Computed values

Within DFT-PBEsol, Al1 Cs1 S1 Se1 (#40) (-0.5% strain applied along the [001] axis) is found to have a strain energy of 0.030 meV atom⁻¹ and a uniaxial normal stress (compression negative) of -0.055 GPa. H1 Na1 Se1 Zn1 (#166) (+1.5% (112̄0) biaxial strain) was studied in DFT-PBEsol, where its strain energy equals 1.629 meV atom⁻¹ and its mean biaxial stress (tension positive) equals 0.951 GPa. silver tetrathiotungstate (#121) (+3% strain applied along the [100] axis) was studied in rVV10, where its strain energy equals 3.874 meV atom⁻¹ and its uniaxial normal stress (compression negative) equals 1.622 GPa. Ni₃Sn intermetallic (#194) (+0.8% (0001) biaxial strain) was studied in PET-OMAD-S (machine-learned potential), where its strain energy equals 1.416 meV atom⁻¹ and its mean biaxial stress (tension positive) equals 2.255 GPa. aluminum orthovanadate (#216) (-2% (001) biaxial strain) was studied in MS2, where its strain energy equals 4.103 meV atom⁻¹ and its mean biaxial stress (tension positive) equals -1.532 GPa. WMo2S2Se4 (Cm) (+2.4% uniaxial strain along [010]) was studied in rVV10, where its strain energy equals 5.601 meV atom⁻¹ and its uniaxial normal stress (compression negative) equals 3.570 GPa. the indium gallium aluminum phosphide InGaAl₄P₆ (#156) (-2% (0001) biaxial strain) was studied in SevenNet-l3i5+D3(BJ) (machine-learned potential), where its strain energy equals 9.329 meV atom⁻¹ and its mean biaxial stress (tension positive) equals -3.668 GPa. Ge1 O8 Si2 Ti1 (#71) (+1.6% (001) biaxial strain) was studied in optB88-vdW, where its strain energy equals 10.08 meV atom⁻¹ and its mean biaxial stress (tension positive) equals 10.68 GPa. I1 K1 O6 Sr2 (#148) (+1.5% (112̄0) biaxial strain) was studied in DFT (LDA) (remark: doubtful: the cells may differ in a second way, such as a distortion that only some of them made, so their differences needn't come from the stated change), where its strain energy equals -1.426 meV atom⁻¹ and its mean biaxial stress (tension positive) equals 0.873 GPa. Al2 As3 In3 Sb2 (#160) (+1% strain applied along the [11̄00] axis) was studied in DFT (r2SCAN), where its strain energy equals 0.661 meV atom⁻¹ and its uniaxial normal stress (compression negative) equals 0.762 GPa. Within DFT (r2SCAN), scheelite-type strontium molybdate(VI) (#88) (biaxially strained by +4.5% in the (100) plane, cell otherwise fixed) is found to have a strain energy of 26.42 meV atom⁻¹ and a mean biaxial stress (tension positive) of 5.742 GPa. the magnesium calcium oxide MgCaO₂ (#166) (-0.8% (0001) biaxial strain) was studied in SevenNet-l3i5 (machine-learned potential), where its strain energy equals 1.198 meV atom⁻¹ and its mean biaxial stress (tension positive) equals -2.056 GPa. half-Heusler TiIrAs (biaxially strained by +1% in the (001) plane, cell otherwise fixed) was studied in DFT (LDA), where its strain energy equals 3.508 meV atom⁻¹ and its mean biaxial stress (tension positive) equals 4.038 GPa. Ag2ZnPbS4 (I-4) (-1.5% biaxial strain in the (001) plane) was studied in PET-OMat-S (machine-learned potential), where its strain energy equals 1.634 meV atom⁻¹ and its mean biaxial stress (tension positive) equals -0.687 GPa. Within DFT-PBEsol, the rubidium potassium sodium arsenide RbK₃Na₂As₂ (#156) (-3% strain applied along the [112̄0] axis) is found to have a strain energy of 2.770 meV atom⁻¹ and a uniaxial normal stress (compression negative) of -0.922 GPa. zinc-blende aluminium phosphide (#216) (-2.4% (111) biaxial strain) was studied in GFN1-xTB (tight binding), where its strain energy equals 12.44 meV atom⁻¹ and its mean biaxial stress (tension positive) equals -4.055 GPa. Within SevenNet-l3i5 (machine-learned potential), zinc(II) sulfide (#156) (+1.6% (0001) biaxial strain) is found to have a strain energy of 4.323 meV atom⁻¹ and a mean biaxial stress (tension positive) of 2.086 GPa. S2 Se4 Zr3 (#146) (+1% strain applied along the [0001] axis) was studied in PET-OMat-S+D3(BJ) (machine-learned potential), where its strain energy equals 0.340 meV atom⁻¹ and its uniaxial normal stress (compression negative) equals 0.469 GPa. Within DFT-PBEsol, zircon-type lutetium orthophosphate (#141) (-3% strain applied along the [001] axis) is found to have a strain energy of 11.03 meV atom⁻¹ and a uniaxial normal stress (compression negative) of -10.54 GPa. CsNaPdH2 (I4mm) (-0.75% biaxial strain in the (001) plane) was studied in DFT-PBEsol, where its strain energy equals 0.292 meV atom⁻¹ and its mean biaxial stress (tension positive) equals -0.292 GPa. the tantalum ruthenium silicide TaRu₅Si₄ (#123) (+1.5% (110) biaxial strain) was studied in GAM (remark: doubtful), where its strain energy equals 7.860 meV atom⁻¹. Hg2 S5 Se1 Zn4 (#160) (biaxially strained by +2% in the (0001) plane, cell otherwise fixed) was studied in PET-OMat-S (machine-learned potential), where its strain energy equals 7.274 meV atom⁻¹ and its mean biaxial stress (tension positive) equals 2.419 GPa. Within DFT-PBEsol, Mg2 Se1 Te1 (#166) (+0.5% strain applied along the [11̄00] axis) is found to have a strain energy of 0.153 meV atom⁻¹ and a uniaxial normal stress (compression negative) of 0.450 GPa. As4 In5 P1 (#119) (biaxially strained by +2.4% in the (001) plane, cell otherwise fixed) was studied in SevenNet-l3i5+D3(BJ) (machine-learned potential), where its strain energy equals 11.47 meV atom⁻¹ and its mean biaxial stress (tension positive) equals 2.595 GPa. Within WC, tetragonal PbTiO3 (P4mm) (+1.5% uniaxial strain along [110], other dimensions held) (remark: doubtful: it relaxed to a cell whose proportions differ from the given one's by over 8%) is found to have a strain energy of 2.492 meV atom⁻¹ and a uniaxial normal stress (compression negative) of 4.256 GPa. Within DFT (r2SCAN), CuPt-ordered InGaP2 (R3m) (+3% biaxial strain in the (10-10) plane) is found to have a strain energy of 18.93 meV atom⁻¹ and a mean biaxial stress (tension positive) of 4.294 GPa. thorium nitride fluoride (#166) (+0.75% (0001) biaxial strain) was studied in DFT-PBEsol, where its strain energy equals 1.513 meV atom⁻¹ and its mean biaxial stress (tension positive) equals 2.082 GPa. As2 Br1 Ca4 I1 (#166) (sheared by +3% between the [112̄0] and [11̄00] axes) was studied in SevenNet-0 (machine-learned potential), where its strain energy equals 1.423 meV atom⁻¹ and its shear stress τ equals 0.502 GPa. Ga2Al4N3As3 (Cm) (+0.8% uniaxial strain along [100]) was studied in hybrid DFT (HSE06), where its strain energy equals 0.322 meV atom⁻¹ and its uniaxial normal stress (compression negative) equals 0.871 GPa. Within MACE-MPA-0 (machine-learned potential), the indium gallium phosphide InGa₆P₇ (#160) (biaxially strained by +2% in the (0001) plane, cell otherwise fixed) is found to have a strain energy of 9.560 meV atom⁻¹ and a mean biaxial stress (tension positive) of 3.378 GPa. Within MACE-MPA-0 (machine-learned potential), L21 MnPd₂In (+1.5% (001) biaxial strain) is found to have a strain energy of -0.004 meV atom⁻¹ and a mean biaxial stress (tension positive) of 0.159 GPa. Within rVV10, In2Te5 (C2/m) (+2.25% uniaxial strain along [010]) is found to have a strain energy of 2.269 meV atom⁻¹ and a uniaxial normal stress (compression negative) of 0.901 GPa.